Computed values

According to DFT-HSE06, HgP2 (space group Pna21) (-1.5% uniaxial strain along [001]) has a calculated E<sub>g</sub> (direct) of 2.078 eV.